Computed values

interface-adjacent As vacancy in the Al₂O₃/In₀.₅Ga₀.₅As(001) heterostructure with a cation-terminated In₀.₅Ga₀.₅As surface, 7.9 Å deep in In₀.₅Ga₀.₅As, measured from interface 1 (upper cation-terminated (001) face of In₀.₅Ga₀.₅As against Al₂O₃), 2 Ga + 2 In neighbours by HSE06 (remark: one site in one model; one charge is only metastable; not converged with the cell's size; this method missed its lab check; includes rebonding) => Franck–Condon (vertical) charge transition level, -1 → -2, above the In₀.₅Ga₀.₅As valence band edge 1.56 eV, relaxation energy after the vertical transition from charge -1 to -2 0.41 eV, Franck–Condon (vertical) charge transition level, -2 → -1, above the In₀.₅Ga₀.₅As valence band edge 0.67 eV, relaxation energy after the vertical transition from charge -2 to -1 0.48 eV, total mass-weighted displacement, -1/-2 8.3 amu^½ Å
dried amorphous SiO2, with strained, exposed Si and 1.4 free OH per nm², reaction O-H* + InMe3 → O-InMe2* + CH4 (first ligand exchange), 1.45 nm² cell by r2SCAN+rVV10 (remark: not checked against measurements; may bind too strongly, as part of the slab is held; one patch of a glass that a learned potential made) => reactant adsorption energy (negative if bound) -0.85 eV
solution-phase reaction [MoO₃(OH)]⁻ + C₆H₆O₃ ⇌ [MoO₃(C₆H₅O₃)(H₂O)]⁻ in water, ligand, in any protonation state: maltolate by ωB97M-V/SMD//B3LYP-D4 with 12 explicit outer waters (remark: not checked against measurements, and ωB97M-V/SMD's mean absolute error on binding constants is 2.5 log units) => decimal logarithm of the equilibrium constant K at 25 °C 3.3, standard molar Gibbs energy of reaction at 25 °C -18.9 kJ/mol
VN (space group P-6m2), F migration by the interstitial mechanism, on the way F takes a site of N and pushes that atom out, in the fastest direction, nearly isotropic by r2SCAN+rVV10 + harmonic transition-state theory on rescaled r2SCAN geometries and vibrations (remark: not checked against measurements; a lower path may have been missed; most of the impurity would be trapped at vacancies, so a measured diffusivity would be lower) => base-10 logarithm of the diffusivity D (m²/s) at 100 °C -60.6, base-10 logarithm of the diffusivity D (m²/s) at 400 °C -36.0, base-10 logarithm of the diffusivity D (m²/s) at 800 °C -24.6, effective activation energy of diffusivity, −kB d(ln D)/d(1/T), at 400 °C 4.08 eV, log₁₀[D₀/(m² s⁻¹)] at 400 °C -5.5
NH₃ on the (0001) surface of ruthenium precovered with 2.9 PF₃ species per nm², surface cell area 1.02 nm² by RPBE//rev-vdW-DF2 (remark: the same calculation in rev-vdW-DF2 missed its lab check on clean surfaces) => adsorption energy E_ads (negative = bound) -0.80 eV, adsorption energy difference from the bare surface (positive if weaker) -0.16 eV
(0001) face of beta-Si₃N₄ carrying 6.0 NH₂ sites and 6.0 NH sites per nm², band of the wag of NH2 bonded to Hf and Si (mixed with the twist of NH2 bonded to Hf and Si; the higher in wavenumber of 2 such; one mode per cell) at the reacting site before the step N-HfCl(NH2)2* + NH3 → N-Hf(NH2)3* + HCl (earlier: HfCl4 binds at N-H and loses Cl as HCl, then NH3 replaces the grafted group's Cl with NH2, releasing HCl (twice)), cell area 1.5 nm² by r2SCAN+rVV10 => band composition (share of the assigned motion) 57 %
AlSb (space group F-43m), interstitial Mg, charge +2 by r2SCAN => onsite force constant Φii of the magnesium atom along any direction 3.7 eV/Å²
an O vacancy with added S near the interface of amorphous HfO2 on amorphous InGaZnO4, 5.7 Å into the amorphous HfO2 from interface 1 by HSE06 (remark: one site in one model; one charge is only metastable; the passivant doesn't stay bonded at the defect; includes a wider rearrangement of the stack; its depth differs with its charge; this method missed its lab check) => thermodynamic charge-state transition energy (+4/+3) measured from the valence band top of amorphous InGaZnO₄ 4.46 eV
a 6-atom Pt cluster on bare RuAl(110), lowest form found, unreacted with the surface by RPBE (remark: the same calculation in r2SCAN+rVV10 missed its lab check; a larger cell may hold a lower, longer shape) => Eb/n relative to isolated adatoms (positive = attractive) 0.11 eV, E_detach (one atom to an isolated adatom) 0.12 eV, energy per atom relative to the bulk metal -0.14 eV, per-atom atomization energy of the supported cluster, to free atoms and the bare surface 4.97 eV, energy required to break up into separate 4- and 2-atom clusters on the surface 0.46 eV, energy required to break up into separate 3- and 3-atom clusters on the surface -0.02 eV
Si(110), with one H on each top Si atom, etch step (*Si)(*SiH)2Si• + BCl3(g) → (*Si)(*SiH)2SiCl + BCl2(g) (the dangling bond taking Cl from BCl3), 1.25 nm² cell by r2SCAN+rVV10 => interatomic distance between the newly bonded Si and Cl atoms in the product 2.09 Å
bare monoclinic HfO2(-111), recoil ejection of Hf from the surface, kick 25° from the outward normal at a random open azimuth to the Hf atom, which has 6 Hf-O bonds to the surface and lies 0.91 Å below the highest atom, 1.31 nm² cell at 0 K by r2SCAN molecular dynamics (remark: not checked against measurements) => kinetic energy left in the outward centre-of-mass motion of HfO₂ once free of the surface, estimated for a recoil of 32.56 eV 3.35 eV, kinetic energy left in the outward centre-of-mass motion of HfO₂ once free of the surface, estimated for a recoil of 38.36 eV 7.27 eV
uncovered amorphous Al₂O₃ surface, one impact of a neutral 35 eV Ar atom, along the surface normal, targeted 0.1 Å off the highest Al atom, path 0.10 Å from Al (0.5 Å below the top) and 1.69 Å from O (at the top), 0 K slab, depth zero at the host's highest atom, positive downward by r2SCAN molecular dynamics (remark: one trajectory, not a mean; a learned potential made the glass) => depth z of the projectile 1 fs into the simulation -3.37 Å, depth z of the projectile 6 fs into the simulation -2.72 Å, depth z of the projectile 11 fs into the simulation -2.07 Å, depth z of the projectile 16 fs into the simulation -1.43 Å, depth z of the projectile 22.3 fs into the simulation -0.76 Å, depth z of the projectile 46.6 fs into the simulation -0.62 Å
silyl-transfer reaction PtCl₂(CO)₂ + Si₂Cl₆ → Pt(SiCl₃)Cl(CO)₂ + SiCl₄ in the gas phase by r2SCAN-D4//ωB97X-D3(BJ) (remark: not checked against measurements) => enthalpy of the singlet transition state relative to the separated reactants at 298 K 189.9 kJ/mol
reaction Hf(MeCp)2(NH)* → Hf(MeCp)2* + NH* on Hf/N-terminated HfN(100) by harmonic transition-state theory on RPBE//rev-vdW-DF2 (remark: the barrier may be far too high, as the path may not begin at the reactant's lowest pose) => log10 of the reverse rate coefficient in s⁻¹ per surface site at 300 °C, for unit coverages of the reacting species 5.2
solid C10H20ClN2Sb (SMILES CC(C)(C)[N]1C=C[N](C(C)(C)C)[Sb]1[Cl]), molecular crystal, space group Pbca, 8 formula units per primitive cell by PBE0-D4//rev-vdW-DF2 (remark: the same calculation in rev-vdW-DF2 missed its lab check on differences between like compounds; melting and decomposition are ignored; the crystal's bond lengths may be wrong, to judge by measurements; the molecule's bonding changes as it leaves the crystal) => common logarithm of the equilibrium vapor pressure in Pa at 25 °C -0.8, common logarithm of the equilibrium vapor pressure in Pa at 100 °C 2.6, common logarithm of the equilibrium vapor pressure in Pa at 150 °C 4.2, common logarithm of the equilibrium vapor pressure in Pa at 200 °C 5.4, temperature at which the vapour pressure of the solid reaches 1 Torr 361 K
rutile TiO₂ (space group P4₂/mnm, tetragonal), substitutional Au impurity at the Ti site (Au_Ti), total magnetization 1 μB (charge 0) and 0 μB (charge -1), defect in a metastable atomic configuration at charges 0 and -1 by DD-r2SCAN (remark: one charge is never the lowest (negative U); depends on the cell's size; a lower state was found) => offset ΔQ of the potential energy curve minima for charge states 0 and -1 2.34 amu^½ Å, maximum displacement of any atom between the q = 0 and q = -1 geometries 0.25 Å
Mo (space group Im-3m), cleavage through a sheet of Y on Mo sites in the (100) plane, 2.52 Y per nm² or 1 per 4 primitive cells of the plane, neutral cell, cut between atomic planes 1.58 Å apart by RPBE on rescaled r2SCAN geometries (remark: the same calculation in r2SCAN missed its lab check; may be of another magnetic state) => change in relaxed ideal work of fracture per Y atom (energy at the new surface minus that in the bulk, negative if embrittling) -3.22 eV, relative change in relaxed cleavage energy compared with the pristine crystal -21.5 %
layered hexagonal GaN co-doped with 16.7 cat% Mg and 16.7 cat% Ti, held flat, epitaxially strained to the (0001) plane of the wurtzite phase at -2% biaxial strain, single Ga₃₂Mg₈Ti₈N₄₈ SQS by r2SCAN+rVV10 => effective coordination number of Ga 3.1, d_mean(Ga), bond length 1.828 Å, effective coordination number of Mg 3.4, d_mean(Mg), bond length 1.945 Å, effective coordination number of Ti 3.6, d_mean(Ti), bond length 1.874 Å
F-decorated V_O near the interface between Al₂O₃ and GaN(0001), GaN(0001)/a-Al₂O₃, Ga face, interface 1, distance 1.1 Å into a-Al₂O₃ by HSE06 (remark: one site in one model; includes a wider rearrangement of the stack; a lower structure may be missing; not checked against measurements) => F passivation (binding) energy vs. interstitial F at 5.2 Å depth in amorphous Al₂O₃, EF − EV = 0 in GaN, positive if bound 1.73 eV, F dissociation energy to an interstitial site 5.2 Å into a-Al₂O₃, midgap EF of GaN (positive if bound) 1.73 eV
iridium interstitial in amorphous SrTiO₃, charge state +2, EF at midgap, averaged over the lowest-energy site of each cell by HSE06 on r2SCAN geometries (remark: not checked against measurements; a learned potential made the glass) => dissolution energy with respect to a free Ir atom -4.46 eV
ZrB₂ (space group P6/mmm, hexagonal), Tiᵢ migration by optB86b-vdW on r2SCAN geometries (remark: not checked against measurements; may not be converged with the cell's size; a lower path may be missing) => formation energy of the highest transition state for Ti migration, referenced to bulk Ti 11.58 eV
orthorhombic Sb₂Se₃ (space group Pnma, orthorhombic), substitutional Al impurity at the Sb site (Al_Sb), 4c site, 5-fold coordinated by selenium, average site–Se distance 2.84 Å by HSE06 => nearest-neighbor Al-Se distance (charge state 0) 2.37 Å, Al dopant offset from the lattice site at q = 0 0.63 Å
step Ir(1,5-COD)(Cp)* ⟶ Ir(cyclo[CCH₂CH₂CHCHCH₂CH₂CH])(Cp)* + H* on the (211) surface of Ir, cod: 1,5-cyclooctadiene by r2SCAN+rVV10//rev-vdW-DF2 (remark: the same calculation in rev-vdW-DF2 missed its lab check; the barrier may be far too high, as the path may not begin at the reactant's lowest pose) => Ea,app (from the gas-phase reactant) -3.48 eV
a single Mo adatom at an A step (with a square microfacet) of Zr(0001) by transition-state theory on RPBE with PBEsol's prefactor (remark: the same calculation in r2SCAN+rVV10 missed its lab check on barriers; the slab's magnetism may be an artefact; the prefactor is assumed, and may be tenfold off) => step-edge exchange rate per path for adatom descent at 25 °C 1.6e+11 s⁻¹
intermediate that forms as HCl cleaves the Sc–N bond of an aqueous ScCl₂(H₂O)-NHSc(OH)₂(H₂O) cluster representing ScN, 3 further explicit waters, etchant at 1 mol/L, its parts already together, a path on which the metal first binds the new group; at this point: with the bond whole and a new group other than water on the metal by ωB97M-V/SMD//B3LYP-D4 => WBI of the Sc–N bond to the leaving group 0.43, partial charge on the central Sc from IAO population analysis 1.06 e, IAO charge on the leaving N -1.00 e
SnO₂ (space group P4₂/mnm, tetragonal), decohesion between adjacent (101) planes, rutile structure, cleaved between atomic layers 1.03 Å apart, both surfaces O-terminated by r2SCAN => rigid decohesion energy at an opening of 1.4 Å 3.460 J m-2, rigid decohesion energy at an opening of 1.9 Å 3.878 J m-2, rigid decohesion energy at an opening of 2.6 Å 4.110 J m-2, rigid decohesion energy at an opening of 3.6 Å 4.200 J m-2, ideal work of separation (rigid, fully separated) 4.221 J m-2
a shorted capacitor of wurtzite Al0.67Sc0.33N (0001) between Ti-ended TiN(111) electrodes, 8 cation planes thick, ordered alloy with zigzag chains of the rarer cation, rock-salt TiN strained to fit the film, abrupt single-domain model, with Nb in place of the metal of the electrode's first plane at its top interface, polarized toward the top interface, planes counted from the interface that the polarization points away from by r2SCAN+rVV10 (remark: not checked against measurements; the electrode is strained by up to 5.6%) => average Bader charge of the cations in cation plane 7 2.22 e, average Bader charge of the cations in cation plane 8 1.94 e
bare Ta(110), surface Ta atom (bonded to 10 Ta, and to C and Ru of the adsorbate; level with the adsorbate-free surface's top heavy atom; one of 3 alike) beside the adsorbed product of the step Ru(dmbd)(CO)3 → Ru(dmbd)(CO)2* + CO* (dmbd = 2,3-dimethylbutadiene), coverage 0.81 per nm² by r2SCAN+rVV10 (remark: the product may have lower forms) => shortest Ta-Ta bond distance 2.77 Å, d_max(Ta–Ta) 3.48 Å, interatomic distance of the Ta-C bond (substrate to adsorbate) 2.13 Å, interatomic distance of the Ta-Ru bond (substrate to adsorbate) 2.74 Å
Zn₀.₆₇Mg₀.₃₃O in the flat-layer P6_3/mmc-type hexagonal structure (planarity imposed), cation sites 4.17% occupied by Al and 2.08% vacant for charge neutrality, σ = 0, single SQS configuration, Zn₂₉Mg₁₆Al₂O₄₈ by r2SCAN (remark: the same calculation in HSE06 missed its lab check) => calculated bandgap (counting any defect levels) 1.93 eV
single Al atom adsorbed at the B step edge (triangular microfacet) of Zn(0001) by transition-state theory on RPBE with r2SCAN+rVV10's prefactor (remark: the same calculation in r2SCAN+rVV10 missed its lab check on barriers; the adatom is metastable, as it's lower once it enters or rearranges the surface) => Γ_hop per path for step descent at 25 °C 17000 s⁻¹, Γ_hop per path for step descent at 100 °C 800000 s⁻¹, Γ_hop per path for step descent at 250 °C 6.4e+07 s⁻¹, Γ_hop per path for step descent at 400 °C 7.3e+08 s⁻¹
Ta(CH₃)₃Cl₂ + CH₃SH → Ta(CH₃S)(CH₃)₂Cl₂ + CH₄ (gas-phase protonolysis) by ωB97X-D3(BJ) => length of the first reactant's tantalum–carbon bond undergoing reaction 2.14 Å, MBO of the reacting Ta–C bond in reactant 1 1.10, Hirshfeld charge of Ta in the first reactant 0.68 e, internuclear distance of the reacting H–S bond in the second reactant 1.34 Å, H–S Mayer bond order in the second reactant (reacting bond) 0.98
interstitial oxygen in amorphous InGaZnO₄ quenched at 270 K/ps, at a site where it rests at charge 0 as a peroxide ion, with O bonded to Zn at 2.01 Å, Zn at 2.05 Å, In at 2.34 Å, and O bonded to Zn at 2.06 Å, Ga at 2.14 Å by r2SCAN (remark: a learned potential made the glass; not checked against measurements, and a related check on crystals missed; one site in one model; includes a lasting rearrangement of the glass) => (2-/0) thermodynamic transition level above the valence band edge 0.46 eV